| Compound | Space group | System | Method | Remark | Result |
|---|---|---|---|---|---|
| Hf$_3$TiNb$_2$N$_6$ | C2/m, #12 | uniaxially strained by +3% along [001] | GGA-PBEsol | - | calculated band gap E$_g$ 0.0 eV |
| Pt$_3$Zn$_3$Sn$_2$ | P-6m2, #187 | (0001) plane strained biaxially by +1.5% | PET-OMat-S (machine-learned potential) | - | energy difference ΔE with respect to the unstrained lattice 0.913 meV atom⁻¹; ⟨σ$_∥$⟩ (tension positive) 0.586 GPa |
| AlB3P4 | Imm2 | - | PBE+D3(BJ) | - | DOS near E$_F$ (about ±0.2 eV) 0.053 states/eV per atom |
| Zn$_2$SeTe | P3m1, #156 | (11-20) plane strained biaxially by -0.75% | PET-OMat-S (machine-learned potential) | - | lowest zone-centre optic mode frequency (negative when imaginary) 41.88 cm-1 |
| W3CrO12 | Pmm2 | - | PET-MAD-S 1.6 (machine-learned potential) | - | V/N 14 Å^3/atom |
| TiWO$_5$ | Pm, #6 | - | GGA-PBEsol | - | effective mass of electrons 0.66 m_e |
| RuIrNiCu | Pmm2, #25 | uniaxially strained by -1% along [100] | GGA-PBE | - | longest Ni–X distance (X = first-shell neighbor) 2.684 Å |
| LiRh$_2$As | Fm-3m, #225 | P = 3 GPa | r²SCAN | - | lowest zone-centre optic mode frequency (negative when imaginary) 170.4 cm-1 |
| Sc7AlN8 | C2/m | - | SevenNet-0 (machine-learned potential) | without LO-TO splitting | highest Γ-point phonon frequency 687 cm-1 |
| CuGe$_2$ZrO$_5$ | P3m1, #156 | - | rev-vdW-DF2 | - | V/N 15 Å^3/atom |
| HfTiN$_2$ | P4/mmm, #123 | (001) plane strained biaxially by -1% | LAK | - | DOS near E$_F$ (about ±0.2 eV) 0.412 states/eV per atom; avg. Fermi velocity v$_F$ 7.266 10⁵ m/s; energy difference ΔE with respect to the unstrained lattice 4.369 meV atom⁻¹; ⟨σ$_∥$⟩ (tension positive) -6.819 GPa |
| Pb$_2$AlNbO$_6$ | P4/mmm, #123 | - | PET-OMAD-S+D3(BJ) (machine-learned potential) | - | V/N 12 Å^3/atom |
| SrBaTi$_2$O$_6$ | Pmm2, #25 | - | MACE-MPA-0+D3(BJ) (machine-learned potential) | - | E$_{form}$ -3.4 eV per atom |
| t-hafnium oxide | - | (001)-plane biaxial strain: -3%, cell clamped out of plane | GGA-PBE | - | energy difference ΔE with respect to the unstrained lattice 41.23 meV atom⁻¹; ⟨σ$_∥$⟩ (tension positive) -20.44 GPa |
| HfZrVO$_6$ | P3m1, #156 | - | SevenNet-0 (machine-learned potential) | - | polycrystalline shear modulus in the Voigt-Reuss-Hill approximation 80.88 GPa; E$_{VRH}$ 215.9 GPa; C11 333.6 GPa; C12 165.4 GPa; C13 172.7 GPa; C33 277.8 GPa |
| Pd$_5$Ge$_2$Si$_3$ | C2/m, #12 | - | GGA-PBEsol | - | lowest zone-centre optic mode frequency (negative when imaginary) 57.29 cm-1 |
| W2Re2SSe7 | Pm | +3.6% uniaxial strain along [100] | rVV10 | - | DOS near E$_F$ (about ±0.4 eV) 0.391 states/eV per atom; energy difference ΔE with respect to the unstrained lattice 9.332 meV atom⁻¹; σ (uniaxial, tension positive) 3.942 GPa |
| ZnHgSTe | Pmm2 | +3% shear strain between [100] and [001] | GGA-PBEsol | - | lowest zone-centre optic mode frequency (negative when imaginary) 31.50 cm-1 |
| In$_4$Se$_3$S | - | freestanding sheet | GGA-PBEsol | doubtful | VBM depth below vacuum 6.1 eV |
| WMo$_7$N$_8$ | P2/m, #10 | (100)-plane biaxial strain: +1%, cell clamped out of plane | GGA-PBE | - | DOS near E$_F$ (about ±0.4 eV) 0.498 states/eV per atom; energy difference ΔE with respect to the unstrained lattice 5.254 meV atom⁻¹; ⟨σ$_∥$⟩ (tension positive) 8.462 GPa |
| CsPdIn | F-43m, #216 | P = 1.5 GPa | LDA | - | V/N 29 Å^3/atom |
| NbSi$_2$C$_3$ | P3m1, #156 | - | SevenNet-0 (machine-learned potential) | without LO-TO splitting | highest Γ-point phonon frequency 817 cm-1 |
| NbTaZr$_2$Si$_4$ | Pmmm, #47 | using the NbTaV$_2$Si$_4$ cell parameters | GGA-PBE | - | DOS near E$_F$ (about ±0.2 eV) 0.455 states/eV per atom |
| Ag$_3$Cu$_3$AlSn | Pm, #6 | (001) plane strained biaxially by +2.4% | GGA-PBE | - | DOS near E$_F$ (about ±0.2 eV) 0.286 states/eV per atom |